DFT results

When trigonal NbMoS3Se (P3m1) (+1.5% axial strain in the [11-20] direction) is calculated with LDA, the V/N is 18 Å^3/atom. When Ruddlesden–Popper Sr3Ti2O7 (I4/mmm) ((001) biaxial strain, ε = -0.8%) is calculated with LDA, the energy difference ΔE with respect to the unstrained lattice is 1.942 meV atom⁻¹ and the average in-plane stress (tensile positive) is -2.909 GPa. When trigonal Ti3Pt3Ge2Si (P3m1) is calculated with LDA (remark: doubtful: it includes the strain energy of another functional's geometry), the formation energy per atom is -0.9 eV per atom. We ran SCAN on trigonal BaZn2N2 (P-3m1) and found that its V/N is 15 Å^3/atom. When triclinic BaGe2O5 (barium digermanate) (P-1) is calculated with GGA-PBEsol, the effective mass of electrons is 0.32 m_e. We ran GGA-PBEsol on monoclinic BaN2 (barium pernitride) (C2/c) (remark: without LO-TO splitting) and found that its highest phonon wavenumber at q = 0 (without LO–TO splitting) is 1602 cm^-1. We ran HSE06 on trigonal CuIn2SnBi (P3m1) and found that its electronic density of states near the Fermi level (within about 0.2 eV) is 0.443 states/eV per atom. When monoclinic HgCu3O2 (P2) is calculated with r²SCAN, the lowest Γ-point phonon frequency excluding acoustic modes (imaginary reported as negative) is 31.28 cm^-1. When trigonal AlInWO6 (P312) is calculated with r²SCAN, the hole effective mass (harmonic mean over directions) is 0.965 m_e, the highest Γ-point phonon frequency of the simulation cell is 849.0 cm^-1 and the mixing energy relative to Al2WO6 and In2WO6 in the P-31m structure is 39.33 meV atom⁻¹. When orthorhombic TaAl (Cmcm) is calculated with AM05, the electronic density of states near the Fermi level (within about 0.2 eV) is 0.478 states/eV per atom. We ran SevenNet-l3i5 (machine-learned potential) on rhombohedral K2TlAsI6 (R3) and found that its polycrystalline shear modulus in the Voigt-Reuss-Hill approximation is 1.45 GPa, its E_VRH is 3.95 GPa, its C11 is 7.65 GPa, its C12 is 5.21 GPa, its C13 is 3.47 GPa and its C33 is 5.57 GPa. When hexagonal CaCu2Ga3 (P6/mmm) is calculated with GGA-PBEsol, the unit cell dimension a is 5.317 Å, the c-axis lattice parameter is 4.011 Å, the mass density is 6.364 g/cm^3 and the average nearest-neighbor distance ⟨d_NN⟩ is 2.616 Å. When trigonal Hf2N2S (P-3m1) (+1.5% axial strain in the [0001] direction) is calculated with PET-MAD-S 1.6 (machine-learned potential), the V/N is 14 Å^3/atom. When monoclinic CuSn (P2_1/m) is calculated with HSE06, the lowest Γ-point phonon frequency excluding acoustic modes (imaginary reported as negative) is 79.92 cm^-1. We ran PET-MAD-S 1.6 (machine-learned potential) on SrTlGaP2 (C2/m) and found that its V/N is 25 Å^3/atom. We ran LDA on LiZnSBr (P3m1) and found that its V/N is 21 Å^3/atom. When ScSb2S4Br (C2/m) is calculated with r²SCAN, the mean interatomic distance between sulfur and its 3 nearest neighbouring atoms is 2.579 Å. We ran GW (G0W0 from PBE) on Ag2In2SeS3 (C2) (+1.5% biaxial strain in the (001) plane) and found that its theoretical smallest valence-to-conduction band gap at the same k-point is 0.977 eV. When orthorhombic CaLaSi2 (Cmcm) is calculated with HSE06, the formation energy per atom is -0.7 eV per atom. When cubic ScNiCoIn (F-43m) is calculated with LDA, the electronic density of states near the Fermi level (within about 0.2 eV) is 0.856 states/eV per atom, the average v_F is 3.287 10⁵ m/s, the maximum local spin moment is 0.000 μB and the spin polarization near the Fermi level is -3.44 %. We ran evGW0@r2SCAN on monoclinic SrCd2PbTeSe3 (Pm) and found that its theoretical E_g is 2.2 eV. Experimentally, CaCO3 (calcite, R-3c) at ambient pressure has a = 4.99, c = 17.04 Å and a density of 2.71 g/cm³ (298 K). When calcite (calcium carbonate) (at 7.5 gigapascals) is calculated with r²SCAN, the unit cell dimension a is 4.966 Å, the c-axis lattice parameter is 16.01 Å, the mass density is 2.917 g/cm^3, the average nearest-neighbor distance ⟨d_NN⟩ is 1.487 Å, the minimum first-shell coordination distance d_min of C is 1.285 Å and the maximum distance from C to its first-shell neighbors is 1.285 Å. We ran r2SCAN+rVV10 on monoclinic NiV2Te4 (C2/m) and found that its electronic density of states near the Fermi level (within about 0.2 eV) is 0.746 states/eV per atom. When tetragonal Sc2Y (I4/mmm) is calculated with r²SCAN, the formation energy per atom is 0.1 eV per atom.